Simulation summary

Mo5W [Cmmm] by HSE06 → volume 15 Å³ per atom
ScSnTe [P4/nmm, no. 129] by TM → volume 24 Å³ per atom